Simulation summary

1. amorphous Ga-Zn oxide (Ga:Zn = 1:2), O atom (bonded to 4 Zn; 3.13 Å from the defect) at an O vacancy holding one H (charge +1; as H on metal; the missing O was bonded to 2 Ga and 1 Zn; nearest metals Ga at 1.8 Å, Zn at 1.9 Å, Zn at 2.5 Å, Ga at 3.2 Å and Zn at 3.6 Å): DFT (r2SCAN) (remark: such values missed their lab check; a learned potential made the glass; includes a lasting rearrangement of the glass) C_Q (e²qQ/h) of ¹⁷O 4.09 MHz, EFG tensor asymmetry 0.68
2. Al3Zr [I4/mmm], randomly placed Zr vacancies, D023 structure, 12.0 per 100 lattice sites, or 48% of the Zr sites: LDA on PBEsol geometries (remark: a cell changed shape, which a film might not allow) DOS at EF 0.40 states/(eV atom)
3. gas-phase ligand exchange Ir(acac)(CO)2 + SiH3N(CH3)2 → Ir(N(CH3)2)(CO)2 + SiH3OC(CH3)(CHC(CH3)(O)), acac: acetylacetonate: transition-state theory with Eckart tunneling on PBE0-D3(BJ)//ωB97X-D3(BJ) (remark: not checked against measurements; a far lower saddle may exist) common logarithm of the high-pressure limiting rate coefficient in cm³ molecule⁻¹ s⁻¹ at 100 °C -27.5, common logarithm of the high-pressure limiting rate coefficient in cm³ molecule⁻¹ s⁻¹ at 200 °C -25.0, common logarithm of the high-pressure limiting rate coefficient in cm³ molecule⁻¹ s⁻¹ at 300 °C -23.4, common logarithm of the high-pressure limiting rate coefficient in cm³ molecule⁻¹ s⁻¹ at 400 °C -22.3
4. metallic rhodium (Rh) [Fm-3m], 1/2[1-10](110) slip: PBEsol on r2SCAN geometries (remark: not checked against measurements) unstable stacking fault energy γ_usf with relaxation only normal to the slip plane 1228 mJ/m²
5. anion dissociation (ReBr₂⁻ → ReBr⁻ + Br, gas phase): ωB97M-V//ωB97X-D3(BJ) (remark: not checked against measurements) dissociation energy D_0 4.46 eV
6. amorphous Al₂O₃ film surface with an areal OH density of 7.2/nm², Mo(CO)6 adsorbed on a full inhibitor layer of methanesulfonic acid (bound by MeSO3H + OH* → CH3SO3* + H2O; 3.6 per nm²), less one molecule per cell,, cell footprint 1.11 nm², gas pressure set to 10 Pa: transition-state theory on r2SCAN+rVV10 (remark: not checked against measurements; one patch of a glass that a learned potential made; the slab has a lower form; with estimated vibrations) base-10 logarithm of the equilibrium fractional coverage of the intact adsorbate at 250 °C, without reactions -6.1
7. bare Ru(0001), N atom (in C8H24N4Ta; bonded to 2 C and Ta; N-C 1.44 Å, N-Ta 2.07 Å) of reacted Ta(NMe2)5 (split into C8H24N4Ta (on Ru) and C2H6N (on Ru)), coverage 0.99 per nm²: r2SCAN ΔSCF on r2SCAN+rVV10 geometries (remark: not checked against measurements; other products may be lower) initial-state part of the N 1s shift (relative to N bonded to 2 C and Ta in gaseous Ta(NMe2)5, the mean over its unlike such atoms, after adding the adsorbate-free surface's work function) 1.77 eV
8. gaseous GaH2Ph: PBE0-D3(BJ) Ga-H bond length (central atom to ligand) 1.556 Å, Ga-C bond length (central atom to ligand) 1.939 Å, IAO charge on the central Ga 0.57 e, atoms-in-molecules (AIM) charge of the central Ga atom 1.22 e